formula  space group  theory  result
Sc2Hf3P6  C2/m  r2SCAN meta-GGA  ΔHf -1.35 eV atom⁻¹
LaIr₃O₆  C2/m, No. 12  r2SCAN meta-GGA  volume per atom 13.7 Å3/atom